DFT results

Within DFT-PBEsol, Cu at the Σ5(001) twist GB in fcc Ir (1.35 solutes per nm² of boundary) (remark: the same calculation in r2SCAN missed its lab check) is found to have a strongest-binding-site segregation energy, relative to the most stable site in bulk Ir (negative if bound) of -0.26 eV.